Calculated properties

Crystal; Symmetry; Case; Method; Remark; Result
zinc-blende Ge0.5Si0.5; F-43m; Zn_Ge; r2SCAN; -; "unpaired electron number in the q = 0 state 0.0; unpaired electron number in the q = -1 state 1; unpaired electron number in the q = -2 state 0.0; m_loc(Zn), q = -1, PAW-sphere projection 0.06 μ_B"
amorphous-phase InGaZnO4; -; "Zn atom (bonded to 3 O; to 4 O without the defect; 1.56 Å from the defect) at an O vacancy (charge 0; the missing O was bonded to 3 In and 1 Zn; nearest metals Zn at 1.6 Å, In at 1.6 Å, In at 2.3 Å, In at 2.5 Å and Ga at 3.6 Å)"; r2SCAN; "not checked against measurements; a learned potential made the glass; with the core hole its sign may differ"; "ΔE_B(Zn 1s, initial state) with respect to the pristine-film Zn average 0.83 eV; initial-state Zn 1s core-level binding energy shift relative to the same atom in the defect-free structure 0.80 eV"
rutile SnO2; P4_2/mnm; F_O; HSE06; "a further charge may be stable; this method missed its lab check"; "highest stable charge q 1 e; lowest thermodynamically stable charge state 0.00 e"
CH3CH2CH2 adsorbed on Si-terminated HfSi(210) (axes b < c < a); -; -; rev-vdW-DF2; -; "shortest C-Si distance (adsorbate C, surface Si) 1.98 Å; shortest C-Hf distance (adsorbate C, surface Hf) 2.78 Å; shortest H-Hf distance (adsorbate H, surface Hf) 2.21 Å; length of the longest C-C bond within the adsorbed species 1.54 Å"
orthorhombic GeSe; -; Cu_i; r²SCAN+rVV10 with HSE06 band edges; "a lower state may be missing; less sure for a partly filled d or f shell"; "transition level ε(+/-) measured from the VBM 1.00 eV; transition level ε(+/-) measured down from the CBM 0.36 eV"
hydroxylated MgO(111) (bridging OH coverage 13.1 nm⁻²); -; reaction O-H* + HfCl4 → O-HfCl3* + HCl (first ligand exchange), 0.91 nm² supercell; r²SCAN+rVV10; -; "Bader charge of the reacting H atom at the transition state 0.45 e; Bader charge of the reacting Hf atom at the transition state 2.58 e; Bader charge of the reacting Cl atom at the transition state -0.54 e"
β-Si3N4(0001) surface with 6.0 OH/nm² and 6.0 NH/nm²; -; ordered monolayer of the aminosilane C14H16F17NSi (O-H* + R-SiMe2(NMe2) → O-SiMe2R* + HNMe2, R = 1H,1H,2H,2H-perfluorodecyl), 2 × 10¹⁴ molecules/cm², 1 per cell; rev-vdW-DF2; this kind of calculation missed its lab check; z_max(molecules) − z_max(uncoated surface), excluding H atoms 10.0 Å
chlorine–cesium neutral-atom pair in isolation; -; ΔE = E_pair − ΣE_atom, lowest electronic state identified; scalar-relativistic r²SCAN; not checked against measurements; "interatomic potential energy U(r) at r = 0.25 Å 9631.0 eV; interatomic potential energy U(r) at r = 0.3 Å 6364.3 eV; interatomic potential energy U(r) at r = 0.35 Å 4288.9 eV; interatomic potential energy U(r) at r = 0.4 Å 3010.9 eV; interatomic potential energy U(r) at r = 0.45 Å 2193.5 eV; interatomic potential energy U(r) at r = 0.5 Å 1648.3 eV"
SiMe3(OMe) adsorbed on bare Rh(111); -; molecular adsorption, coverage 1.01 nm⁻²; rev-vdW-DF2; -; shortest adsorbate–surface O–Rh distance 2.38 Å
V_O with added F near the a-HfO2/a-InGaZn4O7 interface; -; 1.8 Å deep in a-InGaZn4O7, measured from interface 1; HISS; "one site in one model; a lower structure may be missing; not checked against measurements"; "defect passivation energy, F2 molecule reference, mid-gap Fermi level of amorphous InGaZn4O7 (negative = energy released) -2.53 eV; ΔE of the reaction defect + HF → passivated defect + 1/2 H2 at E_F = midgap of amorphous InGaZn4O7 (ΔE < 0 exothermic) 0.51 eV"
methylated amorphous SiO2 (a model of SiOCH), with 2.8 Si-CH3 and 1.4 OH per nm², carrying the product of O-H* + Ru(dmbd)(CO)3 → O-Ru(CO)3(dmbd·H)*; -; reaction Ru(CO)3(dmbd·H)* + H2 → RuH(CO)3* + dmbd·H2, surface cell area 1.45 nm²; HSE06-D3(BJ)//r²SCAN+rVV10; "not checked against measurements; a higher saddle may lie on the way; one patch of a glass that a learned potential made; the slab may have a lower form"; "E_a from the adsorbed state 0.91 eV; E_TS − E(separated reactants) 0.82 eV"
surface reaction CHNH_ads → HCN_ads + H_ads on single-crystal Ru(0001); -; -; optB88-vdW//rev-vdW-DF2; not checked against measurements; reaction energy relative to isolated adsorbed species, without coadsorbate interactions 0.03 eV